VTl2SCl5 (I4mm, No. 107) by HSE12 => computed E_gap 2.35 eV
PbPd2Sc2 (P4/mbm, No. 127), (110) in-plane biaxial strain of +1.5% by HSE06 => computed E_gap 0.00 eV